Computed values

| Crystal | Symmetry | Case | Functional | Remark | Result |
|---|---|---|---|---|---|
| ScPtAg | #129 | - | r²SCAN | - | density of states N(E) averaged over approximately EF ± 0.4 eV 0.481 states/eV per atom |
| Cu3AsS4 | #215 | neutral interstitial Cl atom (Cl_i), 32-atom cell | r²SCAN | - | density of states N(E) averaged over approximately EF ± 0.4 eV 0.310 states/eV per atom |
| La3Ni2N3Sb2 | #139 | - | PBEsol | - | density of states N(E) averaged over approximately EF ± 0.4 eV 0.284 states/eV per atom |
| layered perovskite Sr2RuO4 | #139 | Y at the Sr position (YSr), 1 in 10 | PBEsol | - | density of states N(E) averaged over approximately EF ± 0.4 eV 0.458 states/eV per atom |
| RuRh3Al4 | #47 | - | LDA | - | density of states N(E) averaged over approximately EF ± 0.4 eV 0.208 states/eV per atom |
| W2Ru3Co3 | #187 | - | LDA | - | density of states N(E) averaged over approximately EF ± 0.4 eV 0.967 states/eV per atom |
| Ti6C5O | #12 | - | r²SCAN | - | density of states N(E) averaged over approximately EF ± 0.4 eV 0.265 states/eV per atom |
| MnFeCo2Ni4 | #99 | Au at the Ni position (AuNi) (next to 4 Co, 4 Fe and 4 Ni), 1 in 16 | r²SCAN+rVV10 | - | density of states N(E) averaged over approximately EF ± 0.4 eV 0.700 states/eV per atom; spin polarization near the Fermi level -54.13 %; net magnetic moment of the simulation cell (spin only) 50.05 μ_B; highest spin moment of any atom 3.575 μ_B |
| Pd4NiCuSn2 | Pmmm | neutral Sn vacancy, 32-atom cell | HSE06 | - | density of states N(E) averaged over approximately EF ± 0.4 eV 0.236 states/eV per atom |
| HfMoGe | Pnma | - | LDA | - | density of states N(E) averaged over approximately EF ± 0.4 eV 0.474 states/eV per atom |
| Cu2SiTe3 | #8 | - | PBEsol | - | density of states N(E) averaged over approximately EF ± 0.4 eV 0.184 states/eV per atom |
| Ti4GaN2 | #63 | O at the N position (ON), 12.5% O | HSE06 | - | density of states N(E) averaged over approximately EF ± 0.4 eV 0.334 states/eV per atom |
| CaY2ZrP4 | #10 | neutral vacancy on the Y sublattice (VY) (site 2 of 2), 32-atom cell | MS-PBEl | - | density of states N(E) averaged over approximately EF ± 0.4 eV 0.361 states/eV per atom |
| La5Ag2Zn | #140 | neutral vacancy on the La sublattice (VLa) (14-fold site), 32-atom cell | HSE06 | - | density of states N(E) averaged over approximately EF ± 0.4 eV 0.923 states/eV per atom |
| HfZr3Sn2N2 | #156 | Ti at the Zr position (TiZr) (site 1 of 3), 1 in 12 | PBEsol | doubtful | density of states N(E) averaged over approximately EF ± 0.4 eV 0.484 states/eV per atom |
| ZrIrCoZn | #216 | Fe at the Ir position (FeIr), 1 in 8 | PBEsol | - | density of states N(E) averaged over approximately EF ± 0.4 eV 0.449 states/eV per atom |
| CuCr5Se8 | #119 | Zn at the Cr position (ZnCr) (4-fold site), 1 in 10 | HSE06 | - | density of states N(E) averaged over approximately EF ± 0.4 eV 0.205 states/eV per atom; spin polarization near the Fermi level 57.61 %; net magnetic moment of the simulation cell (spin only) 26.06 μ_B; highest spin moment of any atom 3.469 μ_B |
| L10 AuCu | - | Pb at the Au position (PbAu), 1 in 16 | PBEsol | - | density of states N(E) averaged over approximately EF ± 0.4 eV 0.288 states/eV per atom |
| Tl5Te3 | I4/mcm | P substituting for Te (10-fold site), 1 in 12 | LDA | - | density of states N(E) averaged over approximately EF ± 0.4 eV 0.382 states/eV per atom |
| Ni5Si2 | Cccm | - | HSE06 | - | density of states N(E) averaged over approximately EF ± 0.4 eV 0.323 states/eV per atom |
| trigonal BaSi2 | P-3m1 | Sc substituting for Ba, 16.7% Sc | N12 | - | density of states N(E) averaged over approximately EF ± 0.4 eV 0.394 states/eV per atom |
| Y5N | #166 | - | HSE03 | - | density of states N(E) averaged over approximately EF ± 0.4 eV 0.979 states/eV per atom |
| BaPdP | #198 | neutral interstitial C atom (C_i), 24-atom cell | r²SCAN-L | - | density of states N(E) averaged over approximately EF ± 0.4 eV 0.446 states/eV per atom |
| Ca2Ag4Al5 | #69 | - | SG4 | - | density of states N(E) averaged over approximately EF ± 0.4 eV 0.322 states/eV per atom |
| blue gold (AuIn2) | - | Ir at the In position (IrIn), 1 in 16 | WC | doubtful | density of states N(E) averaged over approximately EF ± 0.4 eV 0.410 states/eV per atom |
| MgZnSn | #36 | In at the Zn position (InZn), 1 in 8 | r²SCAN+rVV10 | - | density of states N(E) averaged over approximately EF ± 0.4 eV 0.264 states/eV per atom |
| MnPd14Ag | #123 | - | r²SCAN+rVV10 | - | density of states N(E) averaged over approximately EF ± 0.4 eV 1.155 states/eV per atom; spin polarization near the Fermi level -19.03 %; highest spin moment of any atom 4.300 μ_B |
| Ti4CrAlC2 | #187 | Mg at the Ti position (MgTi) (site 1 of 2), 25% Mg | r²SCAN | - | density of states N(E) averaged over approximately EF ± 0.4 eV 0.527 states/eV per atom; spin polarization near the Fermi level 1.14 %; net magnetic moment of the simulation cell (spin only) 2.845 μ_B; highest spin moment of any atom 3.548 μ_B |
| ZrWO4 | I41/amd | - | PBEsol | - | density of states N(E) averaged over approximately EF ± 0.4 eV 0.662 states/eV per atom |
| Ta4WC2N3 | #8 | neutral vacancy on the Ta sublattice (VTa) (next to 3 C and 3 N), 30-atom cell | HSE06 | - | density of states N(E) averaged over approximately EF ± 0.4 eV 0.216 states/eV per atom |
| BaLaAu2Zn2 | #164 | Al at the Zn position (AlZn), 1 in 8 | r²SCAN | - | density of states N(E) averaged over approximately EF ± 0.4 eV 0.700 states/eV per atom |
| TaNi6Zn | #123 | - | HISS | - | density of states N(E) averaged over approximately EF ± 0.4 eV 0.441 states/eV per atom |